{"compound": "Ga3Bi", "space_group": "P63/mmc", "system": "(0001) surface, 11.5 Å film", "method": "PET-OMat-S (machine-learned potential)", "E_surf [J m⁻²]": 0.34}
{"compound": "Ni3Sc2Y(110) slab", "space_group": "P4/mmm, no. 123", "system": "film thickness 9.0 Å", "method": "r²SCAN", "mean distance to the closest neighbouring atom [Å]": 2.588, "extent of the slab's atomic coordinates along the surface normal [Å]": 7.300, "shortest interatomic distance d_min [Å]": 2.513}
{"compound": "PbLi2GeSe4", "space_group": "I-42m, no. 121", "method": "r²SCAN", "E_f [eV per atom]": -0.86}
{"compound": "ordered PbS0.75Te0.25", "space_group": "Cmmm, no. 65", "system": "Br substituting for S (site 2 of 2), site fraction 1/12", "method": "HSE", "calculated largest gap near E_F [eV]": 0.699, "calculated electronic gap between occupied and empty levels [eV]": 0.000}
{"compound": "BaSr2Y3Ag3In3", "space_group": "Imm2", "method": "r²SCAN", "remark": "doubtful: it includes the strain energy of another functional's geometry", "alloy formation enthalpy from the F-43m parent compounds SrYAgIn and BaYAgIn [meV atom⁻¹]": 3.844}
{"compound": "NiPtSi", "space_group": "P4/nmm, no. 129", "system": "In substituting for Si, site fraction 1/8", "method": "GGA-PBEsol", "average DOS within approximately ±0.4 eV of the Fermi level [states/eV per atom]": 0.196}
{"compound": "Ti4H3F5", "space_group": "P-43m", "method": "GGA-PBEsol", "remark": "doubtful: the cell and its end members may not have kept one structure", "alloy formation enthalpy from the Fm-3m parent compounds TiH2 and TiF2 [meV atom⁻¹]": 271.0}
{"compound": "La5Mg4Sr", "space_group": "P4/mmm, no. 123", "method": "OFR2", "average DOS within approximately ±0.4 eV of the Fermi level [states/eV per atom]": 1.194}
{"compound": "InBa(001) slab", "space_group": "Cmcm, no. 63", "system": "film thickness 5.5 Å", "method": "PET-MAD-S 1.6 (machine-learned potential)", "E_surf [J m⁻²]": 0.44}
{"compound": "Al4InPSb4(100) slab", "space_group": "I-4, no. 82", "system": "film thickness 9.6 Å", "method": "WC", "calculated band gap E_g [eV]": 0.52}
{"compound": "AlZr4N3", "space_group": "P6_3/mmc, no. 194", "method": "DFT-LDA", "average DOS within approximately ±0.4 eV of the Fermi level [states/eV per atom]": 0.265}
{"compound": "LaPd4Zn8", "space_group": "C2/m", "system": "Ga substituting for Zn (14-fold site), 1 in 16", "method": "SevenNet-l3i5 (machine-learned potential)", "ΔE_sub [eV]": -0.18}
{"compound": "AlCa3O", "space_group": "Pm-3m, no. 221", "method": "HSE", "average DOS within approximately ±0.4 eV of the Fermi level [states/eV per atom]": 0.449}
{"compound": "Sn7CdO8", "space_group": "Amm2, no. 38", "method": "r2SCAN+D3(BJ)", "cell parameter a [Å]": 3.773, "length of lattice vector b [Å]": 7.636, "lattice parameter c [Å]": 18.98}
{"compound": "W4V4Hf", "space_group": "Imm2, no. 44", "method": "PET-MAD-S 1.6 (machine-learned potential)", "incompressibility [GPa]": 186}
{"compound": "AgYSe2(001) slab", "space_group": "P-42_1m, no. 113", "system": "film thickness 4.3 Å", "method": "r²SCAN", "E_surf [J m⁻²]": 0.33}
{"compound": "ZrHf2Co6Si6", "space_group": "Fmmm, no. 69", "method": "r²SCAN", "cell parameter a [Å]": 5.242, "length of lattice vector b [Å]": 9.563, "lattice parameter c [Å]": 15.73}
{"compound": "Ca3Sr3As4P2", "space_group": "P-62m, no. 189", "system": "Sn substituting for P, site fraction 1/6", "method": "HSE", "highest spin moment of any atom [μ_B]": 0.183}
{"compound": "SnGe11Si2", "space_group": "Cm, no. 8", "system": "neutral Si monovacancy (site 1 of 2), pure-element reservoirs, 42-atom supercell", "method": "DFT-LDA", "remark": "doubtful: it includes the strain energy of another functional's geometry", "E_form [eV]": 2.35}
{"compound": "W4Ta3(101) slab", "space_group": "I4/mmm, no. 139", "system": "film thickness 9.5 Å", "method": "EAM (force field)", "E_surf [J m⁻²]": 2.70}
{"compound": "Cu2C3S3", "space_group": "P-1, no. 2", "system": "Sn substituting for S (site 2 of 3), site fraction 1/12", "method": "r²SCAN", "mean shortest interatomic distance from the doping site [Å]": 2.166, "change in average atomic volume [%]": 1.832}
{"compound": "NbNiGe", "space_group": "Pnma", "method": "GGA-PBEsol", "E_f [eV per atom]": -0.58}
{"compound": "diamond cubic Si", "space_group": "Fd-3m", "system": "(311) surface, 6.6 Å film, hydrogen-capped", "method": "LAK", "valence band maximum below the vacuum level [eV]": 5.51}
{"compound": "Hf2FeLiO6", "space_group": "R3, no. 146", "method": "r²SCAN", "net spin moment [μB/atom]": 0.50}